* Y2Au3Zn4Ga [P-4m2]: r2SCAN meta-GGA colour CIELAB (L*) 81, colour CIELAB (a*) 6, colour CIELAB (b*) 15, colour CIELAB (C*) 16